We ran transition-state theory on r2SCAN+rVV10 on the reaction HfCp(NMe2)3 → C11H22HfN3* + H* (by C-H scission; HfCp(NMe2)3 = (cyclopentadienyl)tris(dimethylamido)hafnium) at a full inhibitor layer of pyridine (bound by pyridine → C5H4N* + ½ H2; 4.7 per nm²) on bare Cu(111) (1.48 nm² cell, gas at 10 Pa) (remark: not checked against measurements; the inhibitors move aside, over an unknown barrier; with estimated vibrations) and found that its Arrhenius activation energy Ea with the adsorbed state as initial state, T = 250 °C is 2.51 eV, its log10 of the pre-exponential factor for the reaction from the adsorbed state in s⁻¹ at 250 °C is 12.7, its log10 of the surface reaction rate constant relative to the adsorbed state, k in s⁻¹, T = 250 °C is -11.5 and its log10 of the probability of reaction per gas-surface collision at 250 °C is -25.4.
We ran B3LYP-D4/C-PCM on the aqueous cleavage of the Si-O bond of Si(OH)3-OCH3 (a cluster model of deposited SiO2) by HF2⁻ (3 further explicit waters, etchant at 1 mol/L, associative path) (remark: this method missed its lab check) and found that its Gibbs energy change at 25 °C on going from the structure at the foot of the ωB97M-V barrier to the one at its top is 60.2 kJ mol⁻¹.
When a C atom (bonded to 2 H, N and C; one of 3 alike) of intact adsorbed NEt3 on amorphous HfO₂ with 6.7 OH groups/nm² (coverage 0.84 per nm²) is calculated with r2SCAN ΔSCF on r2SCAN+rVV10 geometries (remark: its lab check passed, but had no case like this; one small patch, and a learned potential made the glass), the C 1s core-electron binding energy (CEBE) from the adsorbate-free substrate's vacuum level on a scale anchored to one measured line is 290.05 eV.
When gaseous SiCl2(NEt2) (name: dichloro(diethylamido)silicon) is calculated with binary-encounter-Bethe (BEB) theory on Hartree-Fock orbitals with an ωB97M-V threshold (remark: not checked against measurements), the σ_ion (total, electron impact, 50 eV) is 20.0 Å², the σ_ion (total, electron impact, 70 eV) is 21.2 Å², the σ_ion (total, electron impact, 100 eV) is 20.6 Å², the σ_ion (total, electron impact, 200 eV) is 16.2 Å², the σ_ion (total, electron impact, 500 eV) is 9.40 Å² and the σ_ion (total, electron impact, 1000 eV) is 5.67 Å².
We ran r2SCAN + SOC + Boltzmann transport with a constant mean free path on MoSi2-type Hf₂Cu (r2SCAN structure) (remark: the same calculation in r2SCAN missed its lab check; a component's sign depends on the scattering that is assumed) and found that its ordinary low-field Hall coefficient RH for B ∥ a at 295 K (negative for electrons) is 0.303 ×10⁻¹⁰ m³/C, its initial slope dρ_H/dB of the ordinary Hall resistivity at 295 K for B ∥ c (negative if electron-like) is -0.634 ×10⁻¹⁰ m³/C and its ordinary ⟨RH⟩ (295 K, B → 0, orientation average) is -0.009 ×10⁻¹⁰ m³/C.
When a Zn atom (bonded to 4 O; 2.74 Å from the defect) at interstitial H (charge -1; as a hydroxyl; nearest metals Ga at 2.5 Å, Zn at 2.6 Å, Zn at 2.6 Å, In at 2.6 Å and Zn at 2.7 Å) in amorphous indium gallium zinc oxide with an atomic ratio of In:Ga:Zn = 1:1:4 is calculated with LAK on r2SCAN geometries (remark: such values missed their lab check; a learned potential made the glass; it may ionize in a larger cell; metals trap two of the electrons, and in HSE06 such forms are almost never as stable as charge +1), the ⁶⁷Zn quadrupole coupling constant (C_Q) is -15.0 MHz.
When the reaction Cu(Me-amd)* + H* → Cu* + HMe-amd* on Al-terminated θ-CuAl2(001) (HMe-amd: N,N'-dimethylacetamidine, Me-amd: N,N'-dimethylacetamidinate) is calculated with RPBE//rev-vdW-DF2 (remark: this method puts whole depositions too far uphill; the surface itself rearranges), the surface reaction energy ΔE, each adsorbate in its own cell is 0.34 eV.
We ran RPBE on a cluster of 5 Mo atoms on the clean β-Mo₂N(001) surface (lowest form found, unreacted with the surface) (remark: the same calculation in r2SCAN+rVV10 missed its lab check; rests on an intact structure that is metastable against reacting with the surface) and found that its dissociation energy into adsorbed 3-atom and 2-atom clusters is 1.92 eV.
When the gas-phase reaction GeH3(OH) → GeH2 + H2O is calculated with PBE0-D3(BJ), the size of the imaginary frequency along the reaction coordinate at the transition state is 1485 cm^-1, the TS Ge-H bond distance (cleaving bond) is 1.611 Å, the TS Ge-O bond distance (cleaving bond) is 2.022 Å and the transition-state O-H bond length (bond being formed) is 1.381 Å.
We ran ωB97X-D3(BJ) on gaseous Hf(SH)2 (name: bis(sulfanyl)hafnium) and found that its Hf–S distance (center to ligand) is 2.378 Å and its ∠S–Hf–S is 149 degrees.
We ran binary-encounter-Bethe (BEB) theory on Hartree-Fock orbitals with an ωB97M-V threshold on gaseous MoEt (name: ethylmolybdenum) (remark: not checked against measurements; Hartree-Fock's electronic state may differ from DFT's) and found that its electron collisional ionisation rate coefficient in a Maxwellian plasma with kT_e = 2 eV is 1.1e-15 m³/s, its electron collisional ionisation rate coefficient in a Maxwellian plasma with kT_e = 3 eV is 5.6e-15 m³/s, its electron collisional ionisation rate coefficient in a Maxwellian plasma with kT_e = 5 eV is 2.6e-14 m³/s and its electron collisional ionisation rate coefficient in a Maxwellian plasma with kT_e = 10 eV is 1.1e-13 m³/s.
We ran PBE0-D3(BJ)//ωB97X-D3(BJ) on PbF₂⁻ formation by electron attachment to gas-phase PbOF₂ with loss of a neutral oxygen atom (remark: not checked against measurements) and found that its thermodynamic threshold (T = 0 K) is -0.84 eV.
When tetragonal (P42/nmc) Hf0.5Zr0.5O2 with uncompensated vacancies on 1.56% of the O sites (clamped to the polar phase's (001) plane at -2% biaxial strain, in its own lowest orientation, one quasi-random Hf16Zr16O63 cell) is calculated with HSE06 on r2SCAN+rVV10 geometries (remark: the same calculation in r2SCAN+rVV10 missed its lab check), the relative energy with respect to the ferroelectric Pca2_1 film is 39.6 meV per formula unit.
When the gas-phase dissociative ionization e⁻ + AuMe(PH3) → Au(PH3) + CH3⁺ + 2 e⁻ is calculated with r2SCAN-D4//ωB97X-D3(BJ) (remark: not checked against measurements), the thermodynamic threshold (T = 0 K) is 13.20 eV.
We ran r2SCAN-D4//ωB97X-D3(BJ) on the vapor-phase elimination of atomic Br from MnBr₃ to give MnBr₂ (remark: not checked against measurements) and found that its bond dissociation energy D_0 is 1.74 eV.
We ran r2SCAN+rVV10 on a 6-atom cluster of gold on an α-cristobalite SiO₂(101) slab terminated with 4.9 single silanols nm⁻² (lowest form found, unreacted with the surface) (remark: this method missed its lab check) and found that its average adatom–adatom binding energy per atom of the cluster, isolated-adatom reference (positive = attractive) is 1.88 eV, its energy cost of splitting off one atom as an isolated adatom is 2.99 eV, its E_form per atom (vs. bulk metal) is 1.40 eV, its E_bind per atom, free-atom reference (positive = stable) is 2.42 eV, its dissociation energy into adsorbed 4-atom and 2-atom clusters is 2.03 eV and its dissociation energy into adsorbed 3-atom and 3-atom clusters is 3.53 eV.
When gaseous C4H2 (name: butadiyne) is calculated with ωB97M-V//ωB97X-D3(BJ) (remark: the ion is at best metastable), the adiabatic electron affinity EA_ad is -0.35 eV.
When Er-doped wurtzite AlN with Er on 41.7% of cation sites (stress-free, one quasi-random Al28Er20N48 cell, uniform polarization reversal through the layered hexagonal structure) is calculated with GGA-PBEsol (remark: not checked against measurements), the transition-state energy for polarization switching, relative to the initial polar state is 122.8 meV per formula unit, the E_reversed − E_initial (dopants fixed in place) is -7.4 meV per formula unit and the spontaneous polarization Ps (half the switched charge along c) is 99.9 μC/cm².
We ran B2GP-PLYP-D3(BJ)//ωB97X-D3(BJ) on the gas-phase dissociative ionization e⁻ + GeBr3I → GeBr2I⁺ + Br + 2 e⁻ (remark: not checked against measurements) and found that its thermodynamic threshold (T = 0 K) is 10.88 eV.
We ran r2SCAN-D4//ωB97X-D3(BJ) on the gas-phase dissociative ionization e⁻ + AsCl2(OtBu) → AsCl(OtBu)⁺ + Cl + 2 e⁻ (remark: not checked against measurements) and found that its thermodynamic threshold (T = 0 K) is 10.70 eV.
When a threefold-coordinated As with a dangling bond, bonded to one As, one Ga and one In, near the interface of Al₂O₃ on the As-terminated In₀.₅Ga₀.₅As(001) surface (1.3 Å into the In0.5Ga0.5As from interface 1, the upper As-terminated (001) face of In0.5Ga0.5As against Al2O3, total charge 0, reaction: As-H + HF → As-F + H2) is calculated with r2SCAN+rVV10 (remark: one path at one site in one model; an end point may not be fully relaxed; not checked against measurements), the final-state energy relative to the isolated neutral passivated site and gas-phase HF is -0.04 eV and the ΔE(∞), reactants and products each at infinite separation is -0.32 eV.
We ran GGA-PBEsol on amorphous RuSi (melt-quenched) (remark: a learned potential made the glass) and found that its mass per unit volume is 7.96 g/cc and its volume change from the Pm-3m crystal with as many atoms (uncertain by 0.5 points or more) is 8.9 %.
When breakdown of CHCCHCHC already adsorbed on ruthenium (101̄1) into CCHCHC* and CH* is calculated with RPBE//rev-vdW-DF2 (remark: not checked against measurements), the surface reaction energy ΔE, each adsorbate in its own cell is -0.92 eV.
When the Mo + Hg system (two neutral atoms in free space) (lowest electronic state found, positive if the Hg end is positive) is calculated with scalar-relativistic r2SCAN, the electric dipole moment at an internuclear distance of 1.5 Å is -0.85 D, the electric dipole moment at an internuclear distance of 1.6 Å is -1.97 D, the electric dipole moment at an internuclear distance of 1.8 Å is -0.01 D, the electric dipole moment at an internuclear distance of 2 Å is -0.08 D, the electric dipole moment at an internuclear distance of 2.2 Å is -0.14 D and the electric dipole moment at an internuclear distance of 2.4 Å is -0.17 D.